Compound & Space group & Case & Theory & Remark & Result \\
\hline
MgCr2Cl6 & C2/m, no. 12 & - & LDA & - & magnetic moment 0.89 μB/atom \\
Na2K2ZnBi2 & R-3m, no. 166 & - & PET-OMat-S (machine-learned potential) & - & E_f -0.29 eV/atom \\
MgCo2AsP & Cm, no. 8 & - & PBEsol+DMFT & - & calculated energy band gap 0.00 eV \\
Ta3Mo4 & R3m, no. 160 & - & PET-OMat-S (machine-learned potential) & - & polycrystalline shear modulus in the Voigt-Reuss-Hill approximation 78.91 GPa; isotropic Young's modulus in the Voigt–Reuss–Hill (VRH) scheme 212.2 GPa; ΔE (vs. I4/mmm phase) 50.14 meV atom⁻¹; Hill-averaged Poisson ratio 0.344; longitudinal wave velocity of the polycrystalline aggregate 5.029 km s⁻¹; S-wave velocity of the polycrystalline material 2.450 km s⁻¹ \\
TiIr4Ge3 & I4/mmm, no. 139 & - & optB88-vdW & - & calculated energy band gap 0.00 eV \\
W2Pt5Ge3Si5 & R3m, no. 160 & - & PBEsol & - & V/N 15.3 Å3/atom \\
GeSnC & Fdd2 & - & HSE06 & - & calculated energy band gap 0.00 eV \\
YSiNO2 & Imma, no. 74 & - & TM & - & conduction-band effective mass 0.56 m_e \\
OsCl4 & Cmmm & +2% biaxial strain in the (001) plane & PBE0 & - & magnetic moment 0.00 μB/atom \\
BaFeSbO6 & P312, no. 149 & - & HSE06 & - & magnetic moment 0.33 μB/atom \\
Sc2CuAgTe4 & Ima2, no. 46 & - & PBEsol & - & conduction-band effective mass 0.38 m_e \\
CsLaS2 & R-3m, no. 166 & ε_biax = +1.6% in the (11-20) plane & LDA & doubtful & conduction-band effective mass 0.58 m_e \\